DFT results

According to transition-state theory on r2SCAN+rVV10 (no better than guessing on published processes), the initial uptake of bis(ethylcyclopentadienyl)ruthenium after the inhibitor acetic acid (100 Pa; a layer with a one-molecule gap in each cell wherever it stays, which leaves SiOCH with none) on uncovered Cu(111) compared with a SiOCH surrogate, methylated amorphous SiO₂ carrying 2.8 Si-bound CH₃ and 1.4 OH per nm² (precursor at 10 Pa) (remark: this method missed its lab check on sticking probabilities; first steps on ideal surfaces, not a film's selectivity; one patch of a glass that a learned potential made; the slab may have a lower form; this approach missed its lab check on selectivity; uptake on Cu(111) is rough; uptake on SiOCH may be too high) has a log10 of the uptake rate on Cu(111) over that on SiOCH (250 °C) of 5.5 and a log10 of the uptake rate on Cu(111) over that on SiOCH (350 °C) of 3.9.